Calculated properties

Calculations on WMo3N2 in Imm2 (+1.6% biaxial strain in the (100) plane) with PET-OMat-S (machine-learned potential) yield a volume of 12.6 Å³ per atom.
Calculations on ThNi2Ge2 in I4/mmm (-0.75% biaxial strain in the (001) plane) with AM05 yield a density of states within about 0.2 eV of the Fermi level of 0.577 states/eV per atom, an energy relative to the unstrained cell of 1.311 meV/atom and a mean in-plane stress, positive in tension of -1.679 GPa.
Calculations on monoclinic CuMn2SbSe4 in Cm, #8 with PBEsol yield a formation energy of -0.19 eV per atom.
With PBE, we obtain for rhombohedral Cr3FeO6 in R3, #146 (biaxially strained by -2% in the (0001) plane) a volume of 9.7 Å³ per atom.